First-principles data

According to DFT-LDA, the (0 0 1) theta-aluminium oxide surface (d_slab = 21.7 Å) has a conduction band minimum below the vacuum level of 3.88 eV. Experiment gives Al2O3 (amorphous) an electron affinity of 3 eV.

According to mBJ, Sb substituting for Te (next to 3 Cd and 1 Hg) in CdHgTe2 in R3m (1 in 14) has a calculated widest DOS gap near the Fermi level EF of 0.443 eV and a calculated energy gap between occupied and unoccupied states of 0.000 eV.

At the DFT (PBEsol) level, RuIr2NiAl4 in R-3m (remark: doubtful) shows a DOS within ~0.4 eV of EF of 0.377 states/eV per atom.

At the hybrid DFT (HSE06) level, Hg substituting for Al in zinc-blende AlP in F-43m (1 in 27) (remark: doubtful) shows a total spin moment ms of the cell of 1 Bohr magnetons.

According to PET-OMAD-S (machine-learned potential), the (1 1 1) fcc palladium surface (d_slab = 4.5 Å) has a surface energy σ of 1.58 J m⁻². Experimentally, Pd (fcc, Fm-3m) has a mean surface energy of 2.1 J/m².

At the optB88-vdW level, ordered ZnS0.75Se0.25 in Cm shows an E_f of -0.90 eV per atom.

At the vdW-DF-C09 level, a neutral Hf-site vacancy (V(Hf)) in HfZr2CN2 in P3m1 (24-atom supercell, elemental reference states) (remark: doubtful: it includes the strain energy of another functional's geometry) shows a defect formation energy of 6.02 eV.

At the DFT (PBE) level, Ge3SSeTe in Cm shows a unit-cell parameter a of 17.64 angstrom, a lattice parameter b of 4.006 angstrom, a length of lattice vector c of 4.259 angstrom, a crystal density of 5.099 g/cm³, a mean nearest-neighbor separation of 2.616 angstrom and a β (conventional cell) of 98.97 °.

At the DFT (r2SCAN) level, Si6C5Ge in P1 shows a DOS within ~0.4 eV of EF of 0.075 states/eV per atom.

At the rSCAN level, ordered Hf0.75Zr0.25N in Pmmm (remark: doubtful: it includes the strain energy of another functional's geometry) shows an E_f of -1.93 eV per atom.

At the revPBE level, the (0 1 0) InGa2P3 surface in Imm2 (d_slab = 11.8 Å) (remark: doubtful: the k-points may have missed a band edge, or a crossing of bands) shows a conduction band minimum below the vacuum level of 4.24 eV.

According to SevenNet-l3i5 (machine-learned potential), a neutral Sc-site vacancy (V(Sc)) (site 1 of 3) in Sc6InN7 in C2/m (28-atom supercell, elemental reference states) has a defect formation energy of 7.62 eV.

According to DFT (PBE), a neutral interstitial C atom (C(i)) in V2H (divanadium hydride) in I41/amd (24-atom cell, V-rich growth conditions) (remark: doubtful: it includes the strain energy of another functional's geometry) has a defect formation energy of -0.54 eV.

At the DFT (PBEsol) level, the (11-20) PdNiSi4 surface in R-3m (d_slab = 5.9 Å) shows a work function of 5.04 eV.

According to PET-OMat-S (machine-learned potential), a S-on-Br substitution (S(Br)) in RbSn2AsBr2 in P-6m2 (1 out of 8) has a substitution energy E_sub of 0.95 eV.

At the DFT-LDA level, PbZrS3 in Cm shows a calculated band gap of 0.00 eV.